* orthorhombic La2HfO5 (Cmcm), La(Hf) (q = 0), 48-atom simulation cell: DFT (PBEsol) calculated maximum gap around the Fermi energy 3.561 eV, calculated energy of the lowest unoccupied state relative to the highest occupied state 0.000 eV
* cubic Ba2DySbS6 (Fm-3m): MACE-MPA-0 (machine-learned potential) V/N 26.8 A^3/atom
* orthorhombic Ag2Au6Al (Immm): r2SCAN meta-GGA ΔH_f -0.12 eV per atom
* rhombohedral ScInO3 (R-3), Cl(O), doped with 16.7% chlorine: HSE06 hybrid DFT (remark: doubtful: the run may have ended in a false, metastable or unconverged electronic or spin state) calculated maximum gap around the Fermi energy 2.816 eV, net magnetic moment of the simulation cell (spin only) 0.033 μB, maximum site-projected spin moment 0.015 μB